We ran DFT (r2SCAN) on the Pt-Tl compound Pt3Tl2 (space group P6_3/mmc, No. 194) (after r2SCAN structural relaxation) and found that its ρ₀λ product along a (constant mean free path approximation) is 74.1 ×10⁻¹⁶ Ω m², its (ρ₀λ)_c, constant mean free path is 84.2 ×10⁻¹⁶ Ω m² and its ρ×λ figure of merit (constant mean free path, from the isotropic average of the conductivity tensor) is 77.2 ×10⁻¹⁶ Ω m².
When ZrGeTe (space group P4/nmm, No. 129) (after r2SCAN structural relaxation) is calculated with hybrid DFT (HSE06), the ρ₀λ product along a (constant mean free path approximation) is 22.6 ×10⁻¹⁶ Ω m², the (ρ₀λ)_c, constant mean free path is 170 ×10⁻¹⁶ Ω m² and the ρ×λ figure of merit (constant mean free path, from the isotropic average of the conductivity tensor) is 31.8 ×10⁻¹⁶ Ω m².
We ran DFT (r2SCAN) on L10 PdZn (after r2SCAN structural relaxation) and found that its ρ₀λ product along a (constant mean free path approximation) is 14.6 ×10⁻¹⁶ Ω m², its (ρ₀λ)_c, constant mean free path is 7.26 ×10⁻¹⁶ Ω m² and its ρ×λ figure of merit (constant mean free path, from the isotropic average of the conductivity tensor) is 10.9 ×10⁻¹⁶ Ω m².
We ran hybrid DFT (HSE06) on LiPtIn2 (space group Fm-3m) (r2SCAN structure) and found that its ρλ at constant λ is 12.0 ×10⁻¹⁶ Ω m².
We ran hybrid DFT (HSE06) on Lu7Te (space group Cmcm) (r2SCAN structure, axes a < b < c) (remark: a lower, magnetic state may exist) and found that its ρ₀λ product along a (constant mean free path approximation) is 11.8 ×10⁻¹⁶ Ω m², its ρ₀λ product along b (constant mean free path approximation) is 72.7 ×10⁻¹⁶ Ω m², its (ρ₀λ)_c, constant mean free path is 81.1 ×10⁻¹⁶ Ω m² and its ρ×λ figure of merit (constant mean free path, from the isotropic average of the conductivity tensor) is 27.0 ×10⁻¹⁶ Ω m².
When Heusler Pd2ScAl (after r2SCAN structural relaxation) is calculated with hybrid DFT (HSE06) (remark: the lattice has imaginary phonons at 295 K in one or more functionals), the ρλ at constant λ is 9.51 ×10⁻¹⁶ Ω m².
When CaPd2Ge2 (calcium palladium germanide) (space group I4/mmm, No. 139) (after r2SCAN structural relaxation) is calculated with DFT (r2SCAN), the ρ₀λ product along a (constant mean free path approximation) is 11.0 ×10⁻¹⁶ Ω m², the (ρ₀λ)_c, constant mean free path is 11.6 ×10⁻¹⁶ Ω m² and the ρ×λ figure of merit (constant mean free path, from the isotropic average of the conductivity tensor) is 11.2 ×10⁻¹⁶ Ω m².
When pyrite-type NiP2 (after r2SCAN structural relaxation) is calculated with DFT (PBEsol) (remark: it has a gap, or nearly one, in some functional, so may be no metal), the ρλ at constant λ is 87.5 ×10⁻¹⁶ Ω m².